Calculated properties

electron-attachment-induced OH loss from gas-phase MoO$_{2}$Cl(OH) giving MoO$_{2}$Cl⁻ | PBE0-D3(BJ)//ωB97X-D3(BJ) (remark: not checked against measurements; a ground state's spin is unsure) | thermochemical threshold energy at 0 K: 2.04 eV